Task: estimate the r2SCAN result for bismuth interstitial in amorphous W₂C (inserted into the largest voids, then relaxed, average over sites) (remark: a learned potential made the glass).
Answer: net Bader charge on Bi at the saddle point of the lowest-barrier jump 0.13 e, atoms-in-molecules (AIM) volume of Bi at the saddle of the easiest diffusion jump 19.9 Å^3, on-site magnetic moment of bismuth at the saddle point of the lowest-activation-energy hop 0 μB and nearest-neighbour distance of Bi at the saddle point of the lowest-barrier hop 2.49 Å